Calculated properties

- orthorhombic AlIn3As2Sb2 in No. 42: GGA-PBE energy of mixing from In2AsSb and Al2AsSb in the P-4m2 structure 4.653 meV/atom